Simulation summary

## cubic Laves phase Fe2Zr
DFT-PBEsol results
near-Fermi-level density of states (DOS, window half-width ≈ 0.4 eV): 0.972 states/eV per atom
spin polarisation of the electronic states near the Fermi level: -17.69 %
largest single-site spin moment (m_max): 1.727 μB
measured: ordered moment 1.56 μB (MgCu2 type, for Fe)

## FeNb2B2 (space group P4/mbm, #127), Fe-site Ni (Ni(Fe)), 1 out of 6
HISS results
near-Fermi-level density of states (DOS, window half-width ≈ 0.4 eV): 0.226 states/eV per atom
spin polarisation of the electronic states near the Fermi level: 2.68 %
total spin moment m_s of the cell: 11.26 μB
largest single-site spin moment (m_max): 2.912 μB

## Ru2BiScO6 (space group R3, #146)
BLYP results
remark: doubtful: the average over energy may be far from the value at the Fermi level itself, and can even change the other way
near-Fermi-level density of states (DOS, window half-width ≈ 0.4 eV): 0.673 states/eV per atom

## Nb4Zr3N7 (space group Cm, #8), neutral Nb-site vacancy (V(Nb)) (site 1 of 4), calculated in a cell of 42 atoms
DFT-PBEsol results
near-Fermi-level density of states (DOS, window half-width ≈ 0.4 eV): 0.348 states/eV per atom